Simulation summary

DySbTe3 (R3m); r2SCAN+rVV10; lowest optical phonon frequency 42 1/cm; ω_max(Γ) with LO–TO splitting 176 1/cm